Q: What does HISS+SOC give for a (0 1 0)-oriented orthorhombic HfSnGe2O8 surface (space group Cmmm, orthorhombic) (slab thickness = 9.9 Å)?
A: The ionization energy is 8.92 eV.

Q: What does r2SCAN+SOC give for a (1 0 0)-oriented tetragonal MgGa2GeN4 surface (space group I-42m, tetragonal) (slab thickness = 11.4 Å)?
A: The ionization energy is 6.07 eV.

Task: estimate the PBEsol result for the (100) surface of CaInO2Cl (space group C2/m) (5.4 Å film).
Answer: ionization energy 6.63 eV

Task: estimate the BEEF-vdW result for a two-dimensional crystal of orthorhombic TiGeTe4 (space group Cmc21, orthorhombic) (1-layer-thick film).
Answer: ionization energy 4.81 eV

Q: What does AM05 give for a (0 0 1)-oriented monoclinic LaTiO3 surface (space group C2/m, monoclinic) (slab thickness = 11.7 Å)?
A: The ionization energy is 1.39 eV.

Q: What does rVV10 give for a two-dimensional crystal of orthorhombic Hf2SSe3 (space group Pmn21, orthorhombic) (2-layer-thick film) (remark: doubtful)?
A: The ionization energy is 5.71 eV.

Q: What does HSE06 give for the (100) surface of BaBiS2F (space group P4/nmm) (4.2 Å film)?
A: The ionization energy is 6.34 eV.

Q: What does r2SCAN give for a (0 0 1)-oriented monoclinic K2OsBr6 surface (space group C2/m, monoclinic) (slab thickness = 5.9 Å)?
A: The ionization energy is 5.39 eV.

Q: What does HISS give for a (10-11)-oriented rhombohedral KSnF3 surface (space group R-3, rhombohedral) (slab thickness = 21.4 Å)?
A: The ionization energy is 6.04 eV.

Task: estimate the HISS result for a (11-20)-oriented trigonal NaMgCuF6 surface (space group P312, trigonal) (slab thickness = 10.3 Å) (remark: doubtful: the run may have ended in a false, metastable or unconverged electronic or spin state).
Answer: ionization energy 10.64 eV

Q: What does SOGGA give for a (11-20)-oriented rhombohedral Cd3HgZnS5 surface (space group R3m, rhombohedral) (slab thickness = 4.1 Å)?
A: The ionization energy is 5.84 eV.

Q: What does HSE06 give for a (1 1 0)-oriented cubic Ca2HgSn surface (space group Fm-3m, cubic) (slab thickness = 16.0 Å)?
A: The ionization energy is 3.31 eV.

Task: estimate the BLYP result for a (1 1 0)-oriented tetragonal Sr4PbS5 surface (space group I4/m, tetragonal) (slab thickness = 6.7 Å).
Answer: ionization energy 3.51 eV

Q: What does MS-PBEl give for a (0 1 0)-oriented monoclinic Ba3WO6 surface (space group C2/m, monoclinic) (slab thickness = 12.1 Å)?
A: The ionization energy is 4.54 eV.

Q: What does r2SCAN give for a (0 1 0)-oriented orthorhombic In2Al3Sb5 surface (space group Imm2, orthorhombic) (slab thickness = 11.1 Å)?
A: The ionization energy is 4.93 eV.

Task: estimate the r2SCAN result for the (110) surface of RaTe (space group Fm-3m) (12.6 Å film).
Answer: ionization energy 3.91 eV